When Cs2Th(SH)2S2 [P-1] is calculated with r2SCAN+rVV10, the E_form is -1.39 eV atom⁻¹.

When AuPd₅Mg₄ [P4/mmm, No. 123] is calculated with r2SCAN, the per-atom electron population of the occupied Pd(4d) states is 9.6, the Pd 4d-band center vs. EF (occupied states) is -3.05 eV, the per-atom electron population of the occupied Au(5d) states is 9.8 and the Au 5d-band center vs. EF (occupied states) is -4.11 eV.

We ran r2SCAN+U on VLiNa₂F₆ [P2₁/c, No. 14] and found that its vanadium site moment is 1.53 μB.

When OsBa₃O₆ [P-1, No. 2] is calculated with r2SCAN, the average Bader charge of Ba is 1.57 e, the average Bader charge of Os is 2.56 e and the average Bader charge of O is -1.21 e.